First-principles data

Compound  Symmetry  System  Functional  Remark  Result
LaNiGe  P6₃/mmc  V_Ni⁰ center, 24-atom cell  r2SCAN  -  mean density of states in a window of roughly ±0.4 eV centred on EF 0.847 states/eV per atom
Sc2RuNi  Fm-3m  Lu substituting for Sc, 1 in 16  r2SCAN  -  mean density of states in a window of roughly ±0.4 eV centred on EF 0.420 states/eV per atom
Sc2Zn3Si  Fmmm  neutral Si vacancy, 36-atom cell  HISS  -  mean density of states in a window of roughly ±0.4 eV centred on EF 0.426 states/eV per atom
Y₄Ir₇Ge₆  Im3̄m  Sn_Ge center, 8.33% Sn  v2-sregTM  -  mean density of states in a window of roughly ±0.4 eV centred on EF 0.378 states/eV per atom
Co7NiSiGe3  Pm  Ir substituting for Co (site 5 of 7), 1 in 14  PBEsol  -  mean density of states in a window of roughly ±0.4 eV centred on EF 0.980 states/eV per atom; spin polarization near the Fermi level -14.69 %; total spin magnetic moment of the cell 4.885 μB; largest single-site spin moment (m_max) 0.558 μB
ScSe  P6₃/mmc  S_Se center (site 1 of 2), 1 in 16  LDA  -  mean density of states in a window of roughly ±0.4 eV centred on EF 0.431 states/eV per atom
MgTiCu₄In₂  P4/mmm  Sc_Ti center, 1 in 4  r2SCAN+SOC  -  mean density of states in a window of roughly ±0.4 eV centred on EF 0.329 states/eV per atom
TiPdZn2  F-43m  neutral Ti vacancy, 32-atom cell  MS-B86bl  -  mean density of states in a window of roughly ±0.4 eV centred on EF 0.547 states/eV per atom
Sn₃Si₅C₃Ge₅  Pm  P_Ge center (site 1 of 5), 1 in 10  PBEsol  -  mean density of states in a window of roughly ±0.4 eV centred on EF 0.156 states/eV per atom
MgPt₂Zn₂Ga₂  R3̄m  -  r2SCAN-L  -  mean density of states in a window of roughly ±0.4 eV centred on EF 0.267 states/eV per atom
Zr₂Ti₂PdAu  I4̄m2  -  WC  -  mean density of states in a window of roughly ±0.4 eV centred on EF 0.783 states/eV per atom
Mo₁₂Ir₂PtAl  Pmm2  V_Mo⁰ center (next to 2 Ir, 10 Mo and 2 Pt), 32-atom cell  r2SCAN  -  mean density of states in a window of roughly ±0.4 eV centred on EF 0.821 states/eV per atom
MgCu6O8  Fm-3m  neutral O vacancy, 30-atom cell  PBEsol  -  mean density of states in a window of roughly ±0.4 eV centred on EF 0.481 states/eV per atom
In₃S₄  I4₁/amd  Sn_In center (6-fold site), 1 in 12  MS1  -  mean density of states in a window of roughly ±0.4 eV centred on EF 0.256 states/eV per atom
Hf₂Ni₉As  P4/mmm  -  r2SCAN+SOC  -  mean density of states in a window of roughly ±0.4 eV centred on EF 0.439 states/eV per atom
UNiAs₂  P4/nmm  Asᵢ⁰ center, 32-atom cell  LDA  -  mean density of states in a window of roughly ±0.4 eV centred on EF 1.591 states/eV per atom; spin polarization near the Fermi level -0.08 %; total spin magnetic moment of the cell 0.208 μB; largest single-site spin moment (m_max) 1.552 μB
SnGe₁₁  Pmm2  V_Ge⁰ center (site 3 of 7), 24-atom cell  r2SCAN  -  mean density of states in a window of roughly ±0.4 eV centred on EF 0.173 states/eV per atom
VNiSi  P3m1  Ga_Si center (next to 4 Ni and 6 V), 1 in 12  r2SCAN  -  mean density of states in a window of roughly ±0.4 eV centred on EF 0.568 states/eV per atom; spin polarization near the Fermi level -0.39 %; total spin magnetic moment of the cell 7.584 μB; largest single-site spin moment (m_max) 1.092 μB
Cs2ZnF5  P4/mmm  neutral F vacancy (5-fold site), 32-atom cell  HSE06  -  mean density of states in a window of roughly ±0.4 eV centred on EF 0.379 states/eV per atom
FeCo₂Ni₅  Cmmm  -  optB88-vdW  -  mean density of states in a window of roughly ±0.4 eV centred on EF 1.223 states/eV per atom; spin polarization near the Fermi level -61.96 %; largest single-site spin moment (m_max) 2.618 μB
L12 Fe₃Ga  -  -  HSE06  doubtful: the run may have ended in a false, metastable or unconverged electronic or spin state  mean density of states in a window of roughly ±0.4 eV centred on EF 0.537 states/eV per atom; spin polarization near the Fermi level -54.00 %
Zr₅C₃N₂  C2/m  Ti_Zr center (site 3 of 3), 1 in 15  PBEsol  -  mean density of states in a window of roughly ±0.4 eV centred on EF 0.243 states/eV per atom
YAl₄Sn  F4̄3m  -  HISS  -  mean density of states in a window of roughly ±0.4 eV centred on EF 0.457 states/eV per atom
Si₄CSn₃  Cm  -  r2SCAN  -  mean density of states in a window of roughly ±0.4 eV centred on EF 0.129 states/eV per atom
ZrMoZn₄  F4̄3m  Zr_Zn⁰ center, 24-atom cell  PBEsol  doubtful: the average over energy may be far from the value at the Fermi level itself, and can even change the other way  mean density of states in a window of roughly ±0.4 eV centred on EF 0.575 states/eV per atom
Ir₂RhNiAl₄  P4mm  -  TM  -  mean density of states in a window of roughly ±0.4 eV centred on EF 0.326 states/eV per atom
Sr6PtBi2  P-62m  neutral Pt-on-Bi antisite, 27-atom cell  vdW-DF-cx  -  mean density of states in a window of roughly ±0.4 eV centred on EF 0.612 states/eV per atom
Ru₄FeAl₅  P4/mmm  -  r2SCAN+rVV10  -  mean density of states in a window of roughly ±0.4 eV centred on EF 0.591 states/eV per atom; spin polarization near the Fermi level -14.15 %; largest single-site spin moment (m_max) 2.421 μB
A15 Nb₃In  -  Ir_In center, 1 in 8  mBEEF  -  mean density of states in a window of roughly ±0.4 eV centred on EF 1.144 states/eV per atom
ZrPdAs  P31m  Pd_Zr⁰ center, 27-atom cell  r2SCAN  -  mean density of states in a window of roughly ±0.4 eV centred on EF 0.458 states/eV per atom
Pd2CuIn4  R-3m  neutral In vacancy (6-fold site), 28-atom cell  r2SCAN  -  mean density of states in a window of roughly ±0.4 eV centred on EF 0.436 states/eV per atom
Li3MnPt4Sn4  P-43m  -  LDA  not the ground state  mean density of states in a window of roughly ±0.4 eV centred on EF 0.558 states/eV per atom; spin polarization near the Fermi level -18.60 %; largest single-site spin moment (m_max) 3.535 μB